DFT results

## Ca2Pd4GaGe3 (space group P-4m2)
r²SCAN results
bulk modulus: 100 GPa

## Ca4RhO6 (space group R-3c, No. 167)
r²SCAN results
bulk modulus: 121 GPa